Calculated properties

formula & space group & functional & calculated electronic band gap [eV] \\
\hline
tetragonal Mn₄CoSb₂ & I4/mcm & r2SCAN & 0.0 \\
rhombohedral Ti₄Ta₃Hg₂B₁₂ & R3̄m & r2SCAN & 0.0 \\
rhombohedral NaTa(BO₃)₂ & R3̄ & r²SCAN+rVV10 & 4.5 \\
tetragonal La₂WO₆ & I4₁/acd & HSE06 & 4.8 \\
triclinic TiNi₈Rh₃Pt₅Zn₂Al₁₃ & P1 & r2SCAN & 0.0 \\
Na5La5V6O26 & Pm & r²SCAN+U & 0.8 \\
rhombohedral Sr₃MoO₆ & R3̄ & DD-r²SCANH with spin-orbit coupling & 5.0 \\
cubic Ni₂Zn₃Ge & Fd3̄m & HSE06 & 0.0 \\